PET-OMat-S+D3(BJ) (machine-learned potential) predicts that monoclinic Li$_2$YLuSeS$_3$ (No. 6) has an isotropic shear modulus μ (Hill approximation) of 34.08 GPa, a Hill Young's modulus E$_H$ of 84.61 GPa, a Hill-averaged Poisson ratio of 0.241, an aggregate compressional wave velocity V$_P$ of 4.559 km s⁻¹, a shear sound speed (polycrystalline) of 2.662 km s⁻¹ and a θ$_D$^el of 326.3 K.
PBEsol gives hexagonal Zr$_6$Zn$_2$P (No. 189) a lowest Γ-point phonon frequency excluding acoustic modes (imaginary reported as negative) of 85.88 1/cm.
HSE06 gives InGa2NAs2 (Imm2) (+3.38% shear strain between [100] and [001]) an E$_{strain}$ of 4.050 meV atom⁻¹ and a τ$_{shear}$ of 1.919 GPa.
r2SCAN+D3(BJ) gives β1-Cu3Al (Fm-3m) (+0.75% uniaxial strain along [111]) a computed VBM–CBM gap of 0.0 eV.